Simulation summary

Formula & System & Functional & Remark & Result \\
\hline
GaSb (110) surface, no adsorbates & etch step (*F)2GaF2 → the surface without it + GaF3(g) (GaF3 leaving; once the site has reacted with 3 F2), lateral cell area of 1.58 nm² & r²SCAN+rVV10 & other bonds change too & ZPE correction to ΔEr to the separated products -0.03 eV \\
non-crystalline SiO₂ with 4.1 surface OH per nm² & reaction O-H* + O-Ta(NMe2)4* → (O)2Ta(NMe2)3* + HNMe2 (later ligand exchange; following O-H* + Ta(NMe2)5 → O-Ta(NMe2)4* + HNMe2; the grafted Ta is bonded to one O of the surface), 1.45 nm² slab cell & r²SCAN+rVV10 & one patch of a glass that a learned potential made & ZPE correction to the reaction energy, with separated products as the final state -0.01 eV \\